With DFT-r2SCAN, we obtain for SrAgGe3 (I4mm) a net spin moment of 0.00 μB/atom.